First-principles data

RbK4Cl5 [C2/m]
functional: HSE
computed band gap: 6.53 eV